Calculated properties

| Formula | Symmetry | Case | Theory | Remark | Result |
|---|---|---|---|---|---|
| V2W | Fd-3m | neutral W vacancy, 24-atom cell | PBEsol | - | density of states within about 0.4 eV of the Fermi energy 0.929 states/eV per atom |
| TiMo3Te8 | Pmm2 | neutral Mo-on-Te antisite (site 4 of 4), 24-atom cell | HSE06 | - | density of states within about 0.4 eV of the Fermi energy 0.323 states/eV per atom |
| V$_3$S$_5$ | P1 | - | r2SCAN | doubtful: the average over energy may be far from the value at the Fermi level itself, and can even change the other way | density of states within about 0.4 eV of the Fermi energy 0.324 states/eV per atom; spin polarization P close to the Fermi level -9.11 % |
| La$_6$IrTe$_2$ | P31m | substitutional Cl on the Te site (ClTe), 1/6 substitution | PBEsol | - | density of states within about 0.4 eV of the Fermi energy 0.979 states/eV per atom |
| MgLa$_3$In$_{12}$ | P4/mmm | substitutional Ba on the La site (BaLa) (site 1 of 2), 1/6 substitution | r2SCAN | - | density of states within about 0.4 eV of the Fermi energy 0.417 states/eV per atom |
| LuCuIn | P31m | Zr substituting for Lu, 1 in 9 | r2SCAN+rVV10 | - | density of states within about 0.4 eV of the Fermi energy 0.360 states/eV per atom |
| TaIr$_2$ | I4$_1$/amd | - | OFR2 | - | density of states within about 0.4 eV of the Fermi energy 0.498 states/eV per atom |
| Ni2ZnSn3Pb | Cm | - | r2SCAN | - | density of states within about 0.4 eV of the Fermi energy 0.382 states/eV per atom; enthalpy of mixing ΔH$_{mix}$ from the R-3m end members Ni$_2$ZnSn$_4$ and Ni$_2$ZnPb$_4$ 10.97 meV atom⁻¹ |
| CuO | P4$_2$/mmc | substitutional Te on the Cu site (TeCu), 1/16 substitution | PBEsol | - | density of states within about 0.4 eV of the Fermi energy 0.595 states/eV per atom |
| Mo$_2$CSi | P-6m2 | - | r2SCAN | - | density of states within about 0.4 eV of the Fermi energy 0.462 states/eV per atom |
| ZrZn$_3$ | Pm-3m | - | r2SCAN | - | density of states within about 0.4 eV of the Fermi energy 0.609 states/eV per atom |
| Zr2Rh2Ag | P4/mbm | Nb substituting for Zr, 1 in 12 | r2SCAN | - | density of states within about 0.4 eV of the Fermi energy 0.646 states/eV per atom |
| PtCu | I4$_1$/amd | - | r2SCAN+D3(BJ)-ATM | - | density of states within about 0.4 eV of the Fermi energy 0.788 states/eV per atom |
| PtSeTe | P3m1 | neutral antisite Te on the Pt sublattice (TePt) (site 5 of 5), simulation box of 45 atoms | LDA | - | density of states within about 0.4 eV of the Fermi energy 0.363 states/eV per atom |
| Ti2Sn | P63/mmc | Bi substituting for Sn, 1 in 12 | r2SCAN | doubtful: the average over energy may be far from the value at the Fermi level itself, and can even change the other way | density of states within about 0.4 eV of the Fermi energy 0.857 states/eV per atom |
| Heusler ScPd$_2$In | Fm-3m | - | optPBE-vdW | - | density of states within about 0.4 eV of the Fermi energy 0.556 states/eV per atom |
| MnAl6 | Cmcm | Ni substituting for Mn, 1 in 4 | HSE06 | - | density of states within about 0.4 eV of the Fermi energy 0.233 states/eV per atom |
| Ir$_7$Zn | Fm-3m | neutral interstitial C ($\mathrm{C_{i}}$), simulation box of 32 atoms | r2SCAN | doubtful | density of states within about 0.4 eV of the Fermi energy 0.706 states/eV per atom |
| Mg2TaPd9 | P4/mmm | neutral N interstitial, 24-atom cell | optB88-vdW | - | density of states within about 0.4 eV of the Fermi energy 0.558 states/eV per atom |
| Sc$_3$GeS$_2$ | P-3m1 | substitutional Co on the Ge site (CoGe), 1/4 substitution | r2SCAN | - | density of states within about 0.4 eV of the Fermi energy 0.477 states/eV per atom |
| TiNb$_2$V$_2$B$_6$ | Cmmm | substitutional Zr on the Nb site ($\mathrm{Zr_{Nb}}$), 1/8 substitution | HSE06 | - | density of states within about 0.4 eV of the Fermi energy 0.177 states/eV per atom |
| Y$_5$Si$_3$ | P6$_3$/mcm | - | r2SCAN+D3(BJ)-ATM | - | density of states within about 0.4 eV of the Fermi energy 0.560 states/eV per atom |
| Pd$_2$Ni$_{12}$Ge$_7$ | P-6 | - | vdW-DF3-opt2 | - | density of states within about 0.4 eV of the Fermi energy 0.434 states/eV per atom |
| Mn$_3$Fe$_4$ | R3 | - | r2SCAN | - | density of states within about 0.4 eV of the Fermi energy 0.936 states/eV per atom; spin polarization P close to the Fermi level 44.14 %; largest on-site spin moment 2.554 μB |
| CaY6Se8 | Fm-3m | neutral B interstitial, 60-atom cell | SG4 | doubtful | density of states within about 0.4 eV of the Fermi energy 0.350 states/eV per atom |
| Ca2MgCu4Si3 | C222 | Y substituting for Ca, 1 in 6 | PBEsol | - | density of states within about 0.4 eV of the Fermi energy 0.418 states/eV per atom |
| SrAuZn$_2$Ga | I4mm | - | PBEsol | - | density of states within about 0.4 eV of the Fermi energy 0.466 states/eV per atom |
| PdP$_3$ | Im-3 | substitutional As on the P site (AsP), 1/24 substitution | r2SCAN+D3(BJ)-ATM+SOC | - | density of states within about 0.4 eV of the Fermi energy 0.379 states/eV per atom |
| HfTiV2O8 | Pm | - | PBEsol | - | density of states within about 0.4 eV of the Fermi energy 0.220 states/eV per atom; spin polarization P close to the Fermi level 79.89 %; largest on-site spin moment 0.996 μB; enthalpy of mixing ΔH$_{mix}$ from the Pmc21 end members TiVO$_4$ and HfVO$_4$ -0.757 meV atom⁻¹ |
| Fe$_8$Al | I4/mmm | - | r2SCAN | - | density of states within about 0.4 eV of the Fermi energy 0.697 states/eV per atom; spin polarization P close to the Fermi level -49.06 %; largest on-site spin moment 2.730 μB |
| TaRhP | Pnma | - | r2SCAN | - | density of states within about 0.4 eV of the Fermi energy 0.541 states/eV per atom |
| MgZr$_4$Cu | P4/mmm | substitutional Ca on the Mg site (CaMg), 1/4 substitution | r2SCAN+SOC | - | density of states within about 0.4 eV of the Fermi energy 0.803 states/eV per atom |